Calculated properties

Task: estimate the RPBE//r²SCAN+rVV10 result for the removal of one surface atom as CH(g) on diamond(100)-(2×1) with H on both atoms of every dimer, one each (1.01 nm² cell) (remark: not checked against measurements; an upper bound).
Answer: minimum removal energy over the sites sampled, any ligands coming from the surface 10.02 eV

Q: What does RPBE//rev-vdW-DF2 give for the reaction SiHCl3* → SiHCl2* + Cl* on Si-terminated C54-TiSi2(111) precovered with 4.4 CH3CH(CH3)O per nm² (1.36 nm² cell) (remark: the surface itself rearranges; the layer rearranges into a higher form than its reference, and a lower one may exist; an adsorbed state may be short-lived; the layer has a lower arrangement that the search missed; counts from the reactant's rearranged layer; the search may have missed a lower arrangement of the layer; the barrier may be too low, as DFT didn't follow the whole path; a lower path may have been missed)?
A: The ETS − E(separately adsorbed products) is 0.48 eV.

Q: What does r²SCAN with semicore states give for an O atom (bonded to 3 In at 2.05 to 2.07 Å) in amorphous In-Ga-Zn oxide (In:Ga:Zn = 3:1:1) (defect-free, quenched sample 5) (remark: such values missed their lab check; a learned potential made the glass)?
A: The ¹⁷O NMR quadrupolar coupling parameter C_Q is 5.47 MHz.

Q: What does HISS give for a fluorine–phosphorus defect pair (F_i–P_N) in gallium nitride GaN (net spin 1 μB at charge +2 and 0 μB at charge +1, in a metastable form at charge +1) (remark: it has rearranged away from the named sites; one charge is never the lowest (negative U); such barriers missed their lab check, and real ones can be far lower)?
A: The classical activation energy for electron capture at charge +2, from the CC diagram is 1.67 eV, the nonradiative electron capture barrier in the Marcus approximation, charge state +2 before capture is 0.54 eV, the classical barrier to hole trapping by the defect in charge state +1, from configuration-coordinate curves is 0.51 eV and the ΔEb for h⁺ capture (Marcus), initial charge state +1 is 0.55 eV.